{"compound": "3C-SiC", "system": "beryllium on the silicon site, 3C polytype, charge -1, spin 1/2, about C3v symmetry, nucleus: C with 4 Si at 1.88 to 1.90 Å, 2.95 Å from the atom with the most spin, mean of 3 alike", "method": "r2SCAN on HSE06 geometries", "net unpaired spin inside the atomic Voronoi polyhedron [electrons]": 0.046}